At the r2SCAN + SOC level, VMnRu2 intermetallic in P4/mmm shows a MAE density of -0.39 MJ/m³ and a MAE of -0.13 meV per magnetic atom. At the r2SCAN + SOC level, Ta2Mn3Ir in R-3m shows a MAE density of 0.24 MJ/m³ and a MAE of 0.044 meV per magnetic atom. According to r2SCAN + SOC, manganese tin bromide (MnSn2Br6) in C2/m has a MAE density of 0.012 MJ/m³ and a MAE of 0.020 meV per magnetic atom. At the r2SCAN + SOC level, Y2FeNi in Amm2 shows a MAE density of 0.041 MJ/m³ and a MAE of 0.022 meV per magnetic atom. At the r2SCAN + SOC level, vanadium nickel germanide (VNiGe) in P63/mmc shows a MAE density of 0.17 MJ/m³ and a MAE of 0.041 meV per magnetic atom. According to r2SCAN + SOC, Fe3Pt4Cu2 intermetallic in C2/m has a MAE density of 0.46 MJ/m³ and a MAE of 0.12 meV per magnetic atom. At the r2SCAN + SOC level, Fe6Ni5Pt intermetallic in Cmmm shows a MAE density of 1.31 MJ/m³, a MAE of 0.10 meV per magnetic atom, an anisotropy field of 1.9 T, a κ (magnetic hardness) of 0.73 and an upper limit of the energy product of 613 kJ/m³. According to r2SCAN + SOC, Hf2VFe5B2 in P4/mbm has a MAE density of 0.055 MJ/m³ and a MAE of 0.0077 meV per magnetic atom. At the r2SCAN + SOC level, FeNi6Rh intermetallic in P4/mmm shows a MAE density of -0.92 MJ/m³ and a MAE of -0.074 meV per magnetic atom. At the r2SCAN + SOC level, vanadium ruthenium silicide (V3Ru4Si) in R-3m shows a MAE density of 0.20 MJ/m³ and a MAE of 0.13 meV per magnetic atom. At the r2SCAN + SOC level, Co2Ni6Ir in C2/m shows a MAE density of 2.70 MJ/m³, a MAE of 0.21 meV per magnetic atom, an anisotropy field of 6.3 T, a κ (magnetic hardness) of 1.71 and an upper limit of the energy product of 229 kJ/m³. According to r2SCAN + SOC, zirconium manganese boride (ZrMn3B2) in P6/mmm has a MAE density of 0.12 MJ/m³, a MAE of 0.017 meV per magnetic atom, an anisotropy field of 0.30 T, a κ (magnetic hardness) of 0.39 and an upper limit of the energy product of 165 kJ/m³. According to r2SCAN + SOC, V3AsTe3 in P63/m has a MAE density of -0.29 MJ/m³ and a MAE of -0.10 meV per magnetic atom. According to r2SCAN + SOC, Zr8Co2IrCu intermetallic in C222 has a MAE density of 0.015 MJ/m³ and a MAE of 0.011 meV per magnetic atom. At the r2SCAN + SOC level, V4InAl intermetallic in P4/mmm shows a MAE density of 0.077 MJ/m³ and a MAE of 0.011 meV per magnetic atom. According to r2SCAN + SOC, EuZr(BO3)2 in R-3 has a MAE density of -0.60 MJ/m³ and a MAE of -0.46 meV per magnetic atom.